Computed values

Crystal; Symmetry; Case; Functional; Calculated Eg^dir [eV]; experiment
AgCuZnGeSe4; I-4, No. 82; -; r2SCANh; 0.935; -
AgCu2PS4; Pmn21, No. 31; +1.6% uniaxial strain along [010]; r2SCANh; 2.369; -
ordered Cs0.5K0.5HS; Pm, No. 6; -; optB88-vdW; 2.882; -
Cu2AlBSe4; I-4; -; evGW0@PBEsol; 2.435; -
ordered Cd0.75Zn0.25Se0.75Te0.25; Pm, No. 6; -; HISS; 1.962; -
Sc2InN3; I4/mmm, No. 139; +1.5% biaxial strain in the (001) plane; evGW0@PBEsol; 1.786; -
Fr4ZnP2; R-3m; -; TASK; 2.545; -
ordered Cd0.2Hg0.8S0.4Se0.6; R3m, No. 160; -; r2SCAN50; 2.445; -
ordered Mg0.2Zn0.8Te0.4Se0.6; Cm, No. 8; -; DFT-HSE06; 2.213; -
SiGe; P63mc; -; DD-PBE0; 1.141; -
CdSiS3; R-3, No. 148; -; DD-RSH-CAM; 2.778; -
ordered Mg0.25Cd0.75S0.25Te0.75; Amm2, No. 38; on the lattice of MgZn3STe3; DFT-HSE06; 1.750; -
BaCu2HfS4; I222, No. 23; +1.2% uniaxial strain along [100]; GW (G₀W₀@r2SCAN); 2.457; -
Sc2HfO5; C2/c; -; r2SCAN+D3(BJ)-ATM; 4.751; -
Sn2ScSbS5; R3m, No. 160; -; DFT-HSE06; 0.185; -
stannite Cu2ZnSiTe4; I-42m, No. 121; at 1.5 GPa; DFT-HSE06; 1.233; Cu2ZnSiTe4 (tetragonal, I-42m) at ambient pressure: band gap = 1.47 eV
ordered Ga0.8Al0.2N; I-4m2, No. 119; at 4 GPa; DFT-r2SCAN; 2.683; Ga0.8Al0.2N (alloy, P63mc): optical gap = 3.88 eV (film, 298 K, n-type, on sapphire, transmission cut-off near 320 nm, optical transmission)
LT-ZrMo2O8; -; -2% uniaxial strain along [001]; DFT-HSE06; 4.832; -
PbZnSSe; P63mc, No. 186; -; M05-2X; 4.276; -
Mg2Sb2O7; C2/m, No. 12; -; DFT-PBEsol; 2.486; -
InGa2AlAs4; R3m; -; DFT-HSE06; 1.079; -
ordered Cd0.25Hg0.25Zn0.5Te; Cm, No. 8; -1% uniaxial strain along [100]; TASK; 1.321; -
Cs5AuO2Te; P4/mmm; -; RS-DDH; 3.231; -
Sr2LaNbO6; R-3, No. 148; -; B3LYP+SOC; 5.369; -